Calculated properties

| formula | space group | theory | computed VBM–CBM gap [eV] |
|---|---|---|---|
| monoclinic RhInCs$_{2}$Te$_{2}$Se$_{2}$ | #10 | DFT-HSE06 | 1.17 |
| MgCdHfS4 | Imma | DD-RSH-CAM with spin-orbit coupling | 2.20 |
| orthorhombic Fe$_{3}$B$_{2}$O$_{6}$ | #58 | DFT-HSE06 | 3.14 |
| Mg7CdWO4(SO4)7 | Cm | r2SCAN0 | 7.86 |